a-SiO₂ surface at a coverage of 4.1 F nm⁻², etch step (*O)3SiF + HF(g) + H2O(g) → (*O)2SiF2 + *OH + H2O(g) (HF breaking the Si-O back bond, with H2O as the proton's relay), 1.45 nm² slab cell, reaction at the Si with starting bonds of 1.56 Å to F and 1.61, 1.62 and 1.64 Å to O, of which the 1.64 Å one is cleaved by transition-state theory on rev-vdW-DF2//r2SCAN+rVV10 (remark: r2SCAN+rVV10 missed its lab check on barriers; one patch of a glass that a learned potential made; one site of one small amorphous model; the surface is metastable, as it has a lower form) -> log10 of the rate constant in s⁻¹ for reaction from the adsorbed state at 25 °C -1.5, log10 of the rate constant in s⁻¹ for reaction from the adsorbed state at 250 °C 4.0, log10 of the rate constant in s⁻¹ for reaction from the adsorbed state at 600 °C 6.8
β-Si₃N₄(0001) surface with 6.0 NH₂ groups and 6.0 NH groups per nm², etch step (*N)2(*NH)Ge(NH2) + HCl(g) → (*N)2(*NH)GeCl + NH3(g) (HCl replacing NH2; Ge in place of the reacting Si atom), A_cell = 1.50 nm² by transition-state theory on RPBE//r2SCAN+rVV10 (remark: r2SCAN+rVV10 missed its lab check on barriers; a higher saddle may lie on the way; a proton is already shared or passed in the adsorbed state; the saddle covers only a later part of the step; this method's largest rise lies between other states) -> log10 of the rate constant in s⁻¹ for reaction from the adsorbed state at 25 °C -8.2, log10 of the rate constant in s⁻¹ for reaction from the adsorbed state at 250 °C 0.9, log10 of the rate constant in s⁻¹ for reaction from the adsorbed state at 600 °C 5.8
H-Si(110) surface with each top Si atom singly terminated, etch step (*Si)(*SiH)2SiF + HF(g) + NH3(g) → (*SiH)2SiF2 + *SiH + NH3(g) (HF breaking the Si-Si back bond, with NH3 as the proton's relay), A_cell = 1.25 nm² by transition-state theory on RPBE//r2SCAN+rVV10 (remark: r2SCAN+rVV10 missed its lab check on barriers; the saddle may be that of another motion; this method's largest rise lies between other states) -> log10 of the rate constant in s⁻¹ for reaction from the adsorbed state at 25 °C -16.8, log10 of the rate constant in s⁻¹ for reaction from the adsorbed state at 250 °C -5.0, log10 of the rate constant in s⁻¹ for reaction from the adsorbed state at 600 °C 1.2
hydroxylated α-Al2O3(0001), with 15.3 bridging OH per nm², reaction O-SiMe3* + [AlMe2(OiPr)]2 → O-Al2Me3(OiPr)2* + SiMe4 (inhibitor's displacement; following O-H* + SiMe3(NMe2) → O-SiMe3* + HNMe2; the grafted Si is bonded to one O of the surface), 1.37 nm² cell by transition-state theory on rev-vdW-DF2//r2SCAN+rVV10 (remark: not checked against measurements) -> log10 of the rate constant in s⁻¹ from the adsorbed state at 100 °C -37.5, log10 of the rate constant in s⁻¹ from the adsorbed state at 200 °C -27.0, log10 of the rate constant in s⁻¹ from the adsorbed state at 300 °C -20.1, log10 of the rate constant in s⁻¹ from the adsorbed state at 400 °C -15.2
otherwise hydrogen-covered germanium (001)-(2×1) surface, reaction SiH2CH3* + H* → SiH2* + CH4(g) (elimination from an adsorbed fragment; the group's CH3 leaves with the other site's H) at the two atoms of one dimer (Ge-SiH2CH3 and Ge-H), in-plane supercell area 2.56 nm² by transition-state theory on RPBE//r2SCAN+rVV10 (remark: not checked against measurements) -> log10(k/s⁻¹) from the start of the reaction path at 300 °C -8.0, log10(k/s⁻¹) from the start of the reaction path at 400 °C -4.9, log10(k/s⁻¹) from the start of the reaction path at 500 °C -2.6